V13Al3 (space group No. 38) by DFT-r2SCAN (remark: metallic, and in good metals electrons carry most of the heat) => ratio of bulk modulus to shear modulus 1.92, speed of longitudinal sound waves 6.64 km/s, transverse speed of sound 3.68 km/s, mean acoustic wave velocity 4.10 km/s, characteristic Debye temperature Θ 506 K, minimum phonon thermal conductivity 1.3 W/(m K)
Ni4PtZn3 (space group No. 51) by DFT-r2SCAN => average QTAIM charge of Ni -0.05 e, average QTAIM charge of Pt -0.79 e, average QTAIM charge of Zn 0.33 e
H2Se (space group Pbcm) by r2SCAN+rVV10 => mean Bader atomic volume of hydrogen 7.5 Å3, mean Bader atomic volume of selenium 33.6 Å3
Sc4RuIr2Sn (space group No. 166) by DFT-r2SCAN => occupation n_3d per Sc atom 1.9, barycentre of the filled part of the Sc 3d band referenced to the Fermi energy -2.59 eV, occupation n_4d per Ru atom 7.5, barycentre of the filled part of the Ru 4d band referenced to the Fermi energy -2.28 eV, occupation n_5d per Ir atom 8.1, barycentre of the filled part of the Ir 5d band referenced to the Fermi energy -3.00 eV
Ca2Ir2Si (space group No. 15) by DFT-r2SCAN => calculated E_gap 0.00 eV
K2CeInBr8 (space group P2/m) by r2SCAN+U => In–Br nearest-neighbor distance 2.59 Å, Ce–Br nearest-neighbor distance 2.85 Å, K–Br nearest-neighbor distance 3.17 Å
AcBi2O4Br (space group No. 123) by DFT-r2SCAN => magnitude of the Br quadrupole coupling constant 7.63 MHz, max. NQR freq. (Br) 3.81 MHz
Nb2Ni2Ru (space group No. 127) by DFT-r2SCAN => formation energy from the elements -0.22 eV atom⁻¹